First-principles data

- GaSb containing 10^18.4 Be atoms/cm³, grown at 450 °C and anion richness 0.55 (0 = anion-poor, 1 = anion-rich): our DFT code (r2SCAN) (remark: an upper limit) compensating charge density (log10 of the value in cm⁻³) 12
- NaYTe2 (R-3m), interstitial H: r2SCAN+rVV10, against HSE06's band edges donor energy level below the bottom of the conduction band 1.12 eV, acceptor level of interstitial hydrogen above the valence-band maximum 0.73 eV, ionisation energy of the defect's deepest level with respect to the closer band edge 0.73 eV
- PtPbF6 (R-3): HSE06 hybrid DFT calculated Eg^dir 4.37 eV
- TiGaLiS4(100) surface (I-4): r2SCAN meta-GGA semilocal ionization energy 7.37 eV, semilocal EA 5.67 eV
- strontium trisulfide (P-42_1m): r2SCAN meta-GGA ΔEf -1.2 eV atom⁻¹
- hcp silver(10-11) surface: r2SCAN meta-GGA specific surface energy 1.0 J m-2 [experimental value: Ag (Fm-3m): mean surface energy 1.14 J/m² (crystal-vapor)]
- ZrCuKSe3 (Cmcm): r2SCAN+rVV10 net magnetic moment μ 0.0 μB per atom
- 4 µm of 3C-SiC, doped to 6e16 cm⁻³: VASP (PBE) VBR 107 V, E_max at breakdown 1.50 MV/cm, field at which the electron impact ionization coefficient reaches 10⁴ cm⁻¹ 1.08 MV/cm